Computed values

According to HSE12, a (110)-oriented surface of Sr4O3F2 (space group C2/m) (10.2 Å film) has a calculated lowest direct bandgap of 3.365 eV.
At the GAM level, a (001)-oriented surface of ordered KTe0.5Se1.5 (space group P2_1/c) (6.3 Å film) (remark: doubtful: it includes the strain energy of another functional's geometry) shows a surface energy γ of 0.1 J m⁻².
At the DFT (LDA) level, a (100)-oriented surface of ordered PdGe0.5Si0.5 (space group P2_1) (4.9 Å film) (remark: doubtful: it includes the strain energy of another functional's geometry) shows a surface energy γ of 0.9 J m⁻².
According to AM05, an iridium-on-cobalt substitution (Ir_Co) (next to 5 Si and 3 V) in VCo2Si3 (space group R3m) (1 in 8) (remark: doubtful: it includes the strain energy of another functional's geometry) has a substitution energy of 0.3 eV.